Computed values

| formula | space group | system | functional | result |
|---|---|---|---|---|
| hexagonal lanthanum silver gold silicide (La2AgAuSi2) | P-6m2 | - | r2SCAN | states at Fermi level with spin-orbit coupling 0.30 per eV per atom |
| NbPt5Zn | P4/mmm | - | r2SCAN | states at the Fermi level per eV per atom of its element (Nb 4d) 0.22; states at the Fermi level per eV per atom of its element (Pt 5d) 0.34; states at the Fermi level per eV per atom of its element (Zn 3d) 0.013 |
| monoclinic ordered Ba2.5Sr0.5Sb2 | C2/m | - | r²SCAN+rVV10 | volume 43.3 Å³/atom |
| hexagonal strontium silver silicide (SrAgSi) | P-6m2 | - | r2SCAN | reflectance (450 nm) 55 %; reflectance (550 nm) 63 %; reflectance (633 nm) 56 %; reflectance (650 nm) 53 % |
| hexagonal niobium iron phosphide (Nb6FeP2) | P-62m | - | r2SCAN | volume 15.8 Å³/atom |
| cubic YNiAuIn intermetallic | F-43m | - | r2SCAN | states at Fermi level with spin-orbit coupling 0.56 per eV per atom |
| monoclinic Sc3PdGa3 intermetallic | C2/m | - | r2SCAN | absorption of a small sphere in water (400 to 700 nm) 22 μm²/μm³; absorption of a small sphere in water (700 to 1350 nm) 5.9 μm²/μm³ |
| tetragonal lanthanum tin antimonide (La8Sn5Sb) | I-4 | Sb-121 Mossbauer data | r2SCAN | isomer shift against InSb (Sb) 1.15 mm/s; quadrupole coupling (Sb) -3.38 mm/s; field gradient Vzz (Sb) 7.71 ×10²¹ V/m²; field gradient's asymmetry (Sb) 0.00 |
| vacancy-ordered double perovskite Cs2PtCl6 | Fm-3m | - | r²SCAN + SOC | valence spin splitting 0.00 meV; valence spin splitting coefficient α 0.00 eV Å; conduction spin splitting 0.00 meV; conduction spin splitting coefficient α 0.00 eV Å |
| triclinic C9H6N6 | P-1 | - | r²SCAN+rVV10 | gap slope with pressure -154 meV/GPa; computed gap slope with log volume 1.96 eV; computed least direct gap slope with log volume 1.86 eV; hydrostatic bulk modulus 12.7 GPa |
| FeP2O7 | P-1 | - | r²SCAN+U | net moment 0.00 μB/atom |
| orthorhombic yttrium platinum silicide (YPtSi) | Pnma | - | r2SCAN | states at Fermi level with spin-orbit coupling 0.40 per eV per atom; cohesive energy with spin-orbit coupling 5.90 eV/atom |
| ScPdAl | P-62m | - | r2SCAN | permittivity at 633 nm (ε1) -2.0; permittivity at 633 nm (ε2) 26 |
| monoclinic La6SbAs3S2 | C2/m | - | r²SCAN+rVV10 | elastic constant (C44) 72.1 GPa; elastic constant (C55) 35.4 GPa; elastic constant (C66) 30.7 GPa; elastic constant (C15) 19.7 GPa; elastic constant (C25) -9.9 GPa; elastic constant (C35) -8.5 GPa |
| orthorhombic MgRhCuZn intermetallic | Pmmm | - | r2SCAN | computed band gap 0.00 eV |
| rhombohedral lithium rhodium fluoride (LiRhF6) | R-3 | - | r²SCAN shifted to the HSE06 gap | refractive index at 589 nm (across c) 2.86; refractive index at 589 nm (along c) 3.10 |